Calculations on the ligand transfer F* + Al(NMe2)3 → NMe2* + AlF(NMe2)2, which hands NMe2 to the added Al atom (originally bonded to 5 F) on α-AlF3(01-12) with an added AlF3 monomer (simulation cell with a 1.92 nm² cross-section parallel to the surface) with r2SCAN+rVV10 (remark: the product has a lower form) yield a new N–Al bond length in the product of 1.75 angstrom.